Crystal  Symmetry  Theory  Formation energy from the elements [eV per atom]
potassium chromite (KCrO₂)  Fd3̄m, #227  r2SCAN  -2.0
YTa₂Os₃  P4mm, #99  r2SCAN  -0.3